{"compound": "CaLi2I4", "space_group": "C2/m", "method": "PBEsol", "CBM effective mass [mₑ]": 0.73}
{"compound": "MgAs2O6", "space_group": "P-31m", "method": "r2SCAN", "CBM effective mass [mₑ]": 0.38}
{"compound": "ordered Cs0.5RbKLi0.5Bi", "space_group": "R-3m", "method": "HSE06", "CBM effective mass [mₑ]": 0.12}
{"compound": "Ca4Ag2BiSbS8", "space_group": "C2/m", "method": "PBEsol", "remark": "doubtful", "CBM effective mass [mₑ]": 0.31}
{"compound": "HgSb2SeSCl2", "space_group": "Cm", "method": "HSE06", "remark": "doubtful: it relaxed to a cell whose proportions differ from the given one's by over 8%", "CBM effective mass [mₑ]": 0.27}
{"compound": "PbCl2F", "space_group": "I4/mmm", "method": "PBEsol", "CBM effective mass [mₑ]": 0.24}
{"compound": "PbBrI", "space_group": "P-62m", "method": "r2SCAN-L", "CBM effective mass [mₑ]": 0.31}
{"compound": "Rb2GeClBr3", "space_group": "Immm", "method": "r2SCAN", "CBM effective mass [mₑ]": 0.18}